Simulation summary

Compound	Symmetry	System	observed	Functional	Computed energy gap [eV]
RuO$_{2}$	P4$_{2}$/mnm, No. 136	(100)-oriented surface, 6.7 Å film	bulk RuO2 (rutile, P42/mnm): band gap = 0 eV (metallic, no gap)	DFT-r2SCAN	0.00